r2SCAN predicts that InCrTeO₆ (P-31c, No. 163) has a total magnetic moment per atom of 0.0 μ_B/atom.